DFT results

harmonic transition-state theory on optB88-vdW//rev-vdW-DF2 predicts that the elementary step CH<sub>3</sub>CH<sub>2</sub>I* → CH<sub>2</sub>CH<sub>2</sub>I* + H* on EtCp-covered Rh(111) (1.9 EtCp nm⁻²) (cell cross-section 1.57 nm^2) (remark: the same calculation in rev-vdW-DF2 missed its lab check on clean surfaces' barriers; the barrier may be too high, as the path starts above the reactants' lowest state; only an estimate, as no saddle converged; may be too fast, as any rise to the separated fragments isn't counted; a reactant or product has no intact minimum; further bonds break past the saddle) has a log10 of the forward rate constant in s⁻¹ (200 °C) of 2.2, a log10 of the forward rate constant in s⁻¹ (300 °C) of 4.0 and a log10 of the forward rate constant in s⁻¹ (400 °C) of 5.3.

harmonic transition-state theory on RPBE//rev-vdW-DF2 predicts that the reaction Ir(C2H4)2(acac)* → Ir(C2H4)2* + acac* on Ir(111) precovered with 7.4 O per nm² (1.61 nm² cell, acac: acetylacetonate) (remark: may be too fast, as any rise to the separated fragments isn't counted; the reactant is unbound in this method, so this means little) has a log10 of the forward rate constant in s⁻¹ (200 °C) of 9.1, a log10 of the forward rate constant in s⁻¹ (300 °C) of 10.3 and a log10 of the forward rate constant in s⁻¹ (400 °C) of 11.1.

harmonic transition-state theory on RPBE//rev-vdW-DF2 predicts that dissociation of adsorbed N<sub>2</sub>H<sub>4</sub> into 2 adsorbed NH<sub>2</sub> on Mo(321) at an I precoverage of 6.3 nm⁻² (cell cross-section 1.11 nm^2) (remark: the barrier may be too high, as the path starts above the reactants' lowest state) has a log10 of the forward rate constant in s⁻¹ (200 °C) of 3.5, a log10 of the forward rate constant in s⁻¹ (300 °C) of 5.2, a log10 of the forward rate constant in s⁻¹ (400 °C) of 6.5 and a log10 of the backward rate constant in s⁻¹ (300 °C, per site at unit coverages) of -18.3.

harmonic transition-state theory on r²SCAN+rVV10//rev-vdW-DF2 gives the reaction Ru(cymene)(tmm)* → Ru(tmm)* + cymene* on Ru(0001) precovered with 10.1 H per nm² (1.59 nm² cell, cymene: p-cymene, tmm: trimethylenemethane) (remark: the same calculation in rev-vdW-DF2 missed its lab check on clean surfaces' barriers; the search may have missed a lower arrangement of the layer; DFT didn't follow the whole path; may be too fast, as any rise to the separated fragments isn't counted) a log10 of the forward rate constant in s⁻¹ (200 °C) of 3.1, a log10 of the forward rate constant in s⁻¹ (300 °C) of 4.9 and a log10 of the forward rate constant in s⁻¹ (400 °C) of 6.1.